Computed values

When an O atom (neighbours Ga at 1.83 Å (which has 5 O), Zn at 1.92 Å (4 O), In at 2.08 Å (3 O); 4.94 Å from the defect) at an O vacancy holding one H (charge 0; as H on metal; the missing O was bonded to 2 Ga and 1 Zn; nearest metals Zn at 1.8 Å, Ga at 2.0 Å, Ga at 2.8 Å, Ga at 3.7 Å and Ga at 4.0 Å) in low-density amorphous InGaZnO4 (5.24 g/cm³) is calculated with LAK on r2SCAN geometries (remark: not checked against measurements; a learned potential made the glass; this form is never the stable one in HSE06), the isotropic ¹⁷O hyperfine coupling is -72.0 MHz, the principal ¹⁷O hyperfine value (smallest in size) is -60.0 MHz, the principal ¹⁷O hyperfine value (middle in size) is -61.0 MHz and the principal ¹⁷O hyperfine value (largest in size) is -96.0 MHz.